Relaxed structures from a DFT study of a regular Ga-O bond near the interface of amorphous SiO2 on β-Ga2O3(-201)

They can include metastable forms and reference structures, such as a clean host or a free molecule. Learned potentials proposed many of the starting structures, and made any amorphous part.

A reaction's end (Ga60H3NO156Si33), relaxed in HSE06:
253
Lattice="10.5862 0 0 0.3246 10.5813 0 0 0 27.0751" pbc="T T T"
Ga 4.098 6.87 0.311
Ga 7.988 0.641 0.35
Ga 10.257 2.944 0.66
Ga 1.752 4.807 0.698
O 9.768 1.167 0.826
O 3.5 5.21 0.852
O 5.815 7.232 0.9
O 8.037 9.452 0.89
O 1.423 3.07 1.112
O 8.961 6.597 1.061
O 2.055 0.357 1.197
Ga 6.368 8.895 1.319
O 10.761 8.924 1.262
O 6.931 1.698 1.375
O 6.285 4.535 1.449
O 3.028 8.045 1.369
O 4.104 2.434 1.47
O 5.125 10.164 1.509
O 9.061 3.927 1.568
O 0.816 6.037 1.668
Ga 4.553 4.139 2.208
Ga 0.144 0.129 2.266
Ga 5.31 1.267 2.311
Ga 7.429 3.289 2.275
Ga 6.574 6.159 2.32
Ga 9.023 8.511 2.263
Ga 2.469 2.15 2.403
Ga 1.472 7.598 2.418
Ga 3.514 9.66 2.402
Ga 9.679 5.525 2.546
O 7.191 8.061 2.963
O 9.514 10.111 3.238
O 0.771 1.581 3.292
O 1.697 9.366 3.311
O 3.465 0.796 3.438
O 5.774 2.932 3.43
O 2.968 3.732 3.395
O 7.942 5.388 3.44
O 5.068 5.736 3.371
O 10.028 7.343 3.407
O 6.357 0.155 3.603
O 8.523 2.332 3.623
O 10.717 4.43 3.714
O 4.531 8.589 3.651
O 2.314 6.582 3.769
Ga 8.021 0.663 4.14
Ga 10.211 2.74 4.182
Ga 1.835 4.872 4.23
Ga 4.036 6.929 4.248
Ga 6.183 9.106 4.237
Ga 5.576 3.154 5.236
Ga 1.53 9.478 5.206
Ga 3.401 0.995 5.281
Ga 7.758 5.298 5.28
Ga 9.918 7.381 5.272
O 5.082 1.478 5.824
O 7.265 3.624 5.824
O 1.009 7.83 5.822
O 3.203 9.899 5.81
O 9.453 5.707 5.862
O 0.038 0.095 5.981
O 7.88 0.782 6.011
O 6.568 6.484 6.005
O 8.713 8.572 5.972
O 2.248 2.202 6.061
O 10.075 2.875 6.052
O 4.425 4.329 6.054
O 1.661 4.983 6.091
O 3.836 7.093 6.084
O 6.013 9.228 6.05
Ga 0.678 1.623 7.038
Ga 8.278 2.542 7.038
Ga 9.371 10.102 6.996
Ga 6.088 0.439 7.074
Ga 2.881 3.744 7.082
Ga 10.477 4.626 7.109
Ga 5.039 5.867 7.078
Ga 2.051 6.738 7.063
Ga 7.18 7.996 7.082
Ga 4.212 8.862 7.092
O 9.475 1.281 8.042
O 2.63 8.281 8.041
O 7.607 9.766 8.042
O 4.83 10.444 8.021
O 6.749 1.977 8.098
O 1.082 3.382 8.126
O 8.91 4.034 8.137
O 3.263 5.493 8.094
O 0.498 6.176 8.113
O 5.434 7.628 8.069
O 1.659 0.555 8.292
O 3.905 2.697 8.335
O 6.067 4.806 8.315
O 8.24 6.879 8.251
O 10.37 9.042 8.255
Ga 9.897 7.372 8.84
Ga 1.487 9.458 8.845
Ga 3.354 1.018 8.874
Ga 5.579 3.136 8.942
Ga 7.741 5.239 8.903
Ga 9.34 1.397 9.859
Ga 3.152 5.614 9.936
Ga 5.278 7.803 9.944
Ga 7.396 9.93 9.901
Ga 0.967 3.485 9.991
O 7.041 8.164 10.313
O 4.035 9.048 10.382
O 4.807 6.116 10.506
O 9.096 10.35 10.483
O 5.938 0.611 10.559
O 0.384 1.848 10.572
O 2.633 3.973 10.58
O 3.108 1.246 10.681
O 2.029 6.849 10.716
O 9.769 7.424 10.714
O 1.238 9.483 10.685
O 5.559 3.401 10.804
O 10.355 4.688 10.786
O 7.618 5.319 10.786
O 8.335 2.46 11.097
Ga 0.478 6.268 11.591
Ga 2.695 8.493 11.606
Ga 7.88 7.17 11.702
Ga 10.153 9.224 11.683
Ga 4.631 10.573 11.666
Ga 8.814 4.229 11.836
Ga 1.473 0.768 11.86
Ga 6.384 2.007 11.867
Ga 5.721 5.072 11.855
Ga 3.54 2.9 11.968
O 5.767 9.247 12.357
O 2.976 10.099 12.576
O 10.384 0.23 12.667
Ga 9.146 1.526 12.715
O 4.733 1.629 12.675
O 6.338 6.618 12.714
O 8.585 8.699 12.652
O 4.146 4.545 12.848
O 0.668 7.847 12.836
O 1.936 2.368 12.86
O 1.373 5.21 12.893
O 8.935 5.91 12.921
O 3.619 7.486 12.932
O 7.476 0.938 13.043
O 9.699 3.19 13.224
O 6.877 3.655 13.181
Ga 7.274 9.802 13.301
Ga 3.018 5.873 13.403
Ga 0.855 3.596 13.657
Ga 5.305 7.939 13.71
Si 8.6 6.215 14.507
Si 0.653 7.713 14.457
H 5.403 10.418 14.629
N 6.048 9.638 14.729
Si 6.981 3.654 14.833
O 7.556 7.414 14.857
O 1.869 6.701 14.961
O 0.893 9.192 15.024
O 9.991 6.869 15.058
O 8.037 4.857 15.197
O 4.816 7.159 15.347
O 0.889 4.128 15.393
O 7.551 2.248 15.467
O 5.554 3.876 15.605
O 9.249 0.188 15.712
H 6.383 9.633 15.672
H 7.342 7.554 15.791
Si 1.631 5.401 15.999
O 3.215 5.07 16.077
Si 0.503 10.289 16.139
O 1.184 0.986 16.3
Si 8.096 1.085 16.442
O 3.351 2.594 16.481
Si 4.257 3.935 16.567
Si 4.818 7.841 16.768
O 3.89 9.183 16.925
O 6.891 0.18 17.078
O 6.374 8.302 17.2
Si 2.174 1.837 17.296
O 0.887 5.96 17.298
O 0.553 9.441 17.501
O 8.909 1.677 17.688
O 4.276 6.902 17.979
O 4.662 4.32 18.106
Si 6.745 9.592 18.131
O 3.023 0.868 18.249
O 8.111 4.071 18.238
O 1.348 2.811 18.301
Si 3.798 9.927 18.372
Si 10.764 6.188 18.728
O 9.145 6.35 18.731
Si 8.473 2.644 18.88
Si 4.925 5.738 18.878
O 6.51 6.057 18.915
O 5.346 9.909 18.92
Si 0.995 9.083 19.007
O 7.978 9.305 19.13
Si 7.931 5.378 19.173
O 2.584 9.286 19.243
O 0.749 7.539 19.354
O 7.12 2.103 19.589
O 0.572 4.938 19.643
Si 0.666 3.333 19.684
O 9.765 2.715 19.842
O 10.538 9.977 19.881
Si 9.004 9.664 20.341
O 4.322 5.812 20.373
O 7.959 4.878 20.708
O 1.465 3.002 21.022
O 8.094 0.338 21.143
Si 6.964 1.474 21.08
O 5.498 0.831 21.278
O 9.12 8.439 21.381
O 3.331 10.232 21.741
Si 4.42 5.523 21.977
O 7.348 2.648 22.117
Si 7.326 4.268 22.075
Si 4.154 0.763 22.175
O 3.56 2.242 22.2
O 5.765 4.653 22.199
Si 2.356 3.286 22.332
O 3.055 4.738 22.374
O 0.907 8.73 22.58
Si 9.853 8.574 22.824
Si 2.183 9.728 22.837
O 4.539 6.821 22.937
O 8.273 4.84 23.24
O 1.207 0.538 23.297
O 9.288 9.931 23.522
O 9.358 7.262 23.629
O 4.59 0.455 23.695
O 1.45 3.058 23.677
O 3.089 9.144 24.031
Si 8.276 6.163 24.172
O 6.748 6.617 24.246
Si 0.915 1.69 24.365
Si 5.236 7.144 24.399
O 9.921 1.576 24.682
O 5.538 8.723 24.686
Si 4.418 9.856 24.659
Si 8.987 0.232 24.875
O 7.671 0.741 25.625
O 4.293 6.642 25.59
O 8.686 5.774 25.663
O 1.661 1.424 25.789
O 9.909 9.733 25.939
O 4.069 10.464 26.115
O 10.788 7.256 26.295
O 1.786 9.383 26.306
Si 2.245 0.172 26.651
O 10.713 4.666 26.715
Si 0.357 8.799 26.694
Si 9.781 6.063 26.793
